Mo2W2ReS9Te (space group #8)
functional: HSEsol
remark: doubtful: it includes the strain energy of another functional's geometry
Mo4ReS9Te–W4ReS9Te mixing energy (Cm endmembers as reference): 0.375 meV/atom